Calculated properties

Within transition-state theory on HSE06-D3(BJ)//r2SCAN+rVV10, the reaction O-H* + B2H6 → O-B2H5* + H2 on non-crystalline HfO2 with 6.7 surface OH groups per square nanometer (1.19 nm² cell, gas at 10 Pa) (remark: r2SCAN+rVV10 missed its lab check on sticking probabilities; a lower path may exist; one patch of a glass that a learned potential made; other bonds change too) is found to have a log10 of net reaction events per site per second at 150 °C, disregarding competing reactions of -2.2, a log10 of net reaction events per site per second at 250 °C, disregarding competing reactions of -1.7, a log10 of net reaction events per site per second at 350 °C, disregarding competing reactions of -1.4 and a log10 of net reaction events per site per second at 450 °C, disregarding competing reactions of -1.2.

Dicarbonyl(methylcyclopentadienyl)(nitrosyl)molybdenum adsorbed on a full inhibitor layer of (dimethylamino)trimethylsilane (bound by SiMe3(NMe2) + H* → SiC3H9* + C2H7N; 2.8 per nm²) on amorphous SiO2 with 4.1 OH per nm² (1.45 nm² cell, gas at 10 Pa) was studied in transition-state theory on HSE06-D3(BJ)//r2SCAN+rVV10 (remark: not checked against measurements; one patch of a glass that a learned potential made; the slab has a lower form; with estimated vibrations), where its log10 of the equilibrium fractional coverage by the intact molecule at 250 °C, ignoring reactions equals -8.6.